## LiBiS$_2$ (space group Cmme, no. 67)
r2SCAN+rVV10 results
average volume per atom: 21.3 A^3/atom

## CuTiS$_2$ (space group R3m, no. 160)
r²SCAN results
heat of formation: -1.12 eV per atom

## Ca$_6$Bi$_2$S$_3$ (space group C2/m, no. 12)
r2SCAN+rVV10 results
net magnetic moment μ: 0.00 μB per atom

## NaScSiO$_4$ (space group Pnma, no. 62)
HSE06 results
calculated minimum vertical gap between the valence and conduction bands: 6.47 eV

## Ni$_5$Cu$_6$Ga (space group P6$_3$, no. 173)
r²SCAN results
shear modulus of elasticity: 70 GPa
modulus of elasticity in tension: 186 GPa

## Ta$_5$AlC$_6$ (space group C2/m, no. 12), H interstitial (H$_{i}$)
r²SCAN results
binding energy of an extra hydrogen atom to the host lattice: -1.69 eV
relaxation volume Ω$_{rel}$ of an interstitial hydrogen atom: 3.1 Å^3
H-induced change in net cell magnetic moment (one atom added): 0.00 μB

## 2H-LaBr2 (space group P63/mmc)
HSE06 results
calculated band-gap energy: 1.18 eV

## Ba$_2$BeO$_3$ (space group C2/m, no. 12)
TASK results
TASK-calculated energy separation between the lowest direct gap and the fundamental gap: 0.07 eV

## double perovskite Y$_2$CoMnO$_6$
HSE06, of the electrons alone, at long wavelengths results
refractive index (RI): 2.298
birefringence Δn: 0.058

## CsV4O10 (space group C2/m), (001) surface
r²SCAN results
remark: on (001), next to O and V
r2SCAN activation energy for H$_2$ dissociation from the gas phase: 1.68 eV
E$_{TS}$(H$_2$ dissociation, r²SCAN): 1.68 eV
final-state energy for H$_2$ dissociation onto adjacent sites (r2SCAN): 1.06 eV

## Li6MgO4 (space group Fd-3m)
HSE06 results
calculated minimum vertical gap between the valence and conduction bands: 5.54 eV

## Co4GeB (space group Pnma)
r²SCAN results
remark: the magnetic order is undecided
net magnetic moment μ: 0.00 μB per atom